orthorhombic BaSi<sub>2</sub>, neutral silicon vacancy (site 3 of 3), 24-atom cell; WC; net spin moment of the cell 1.943 μB; largest spin moment on one atom 0.359 μB